Calculated properties

We ran r2SCAN+rVV10 on the (0001) surface of HgGa2S2 in R-3m and found that its surface energy per unit area is 0.1 J/m2.

When the (110) surface plane of MgFeScO4 (magnesium iron scandium oxide) in P4_122 is calculated with r2SCAN+U (remark: may be polar), the surface energy per unit area is 1.8 J/m2.

When the (01-18) surface of Hf4Ta2C5 in R-3m is calculated with r2SCAN+D4, the surface energy per unit area is 2.6 J/m2.

We ran r2SCAN+rVV10 on RhPS (001) in Pbca and found that its surface energy per unit area is 1.1 J/m2.

We ran r2SCAN on ScYLiNaSeS3 (11-20) in R3m and found that its surface energy per unit area is 0.7 J/m2.

We ran PBEsol on the (01-11) surface of Ti4In2CN in P-3m1 and found that its surface energy per unit area is 2.0 J/m2.

When Be7SiN6 (0001) in R-3m is calculated with r2SCAN, the surface energy per unit area is 0.9 J/m2.

When GaZnGeN3 (031) in C222_1 is calculated with r2SCAN, the surface energy per unit area is 2.1 J/m2.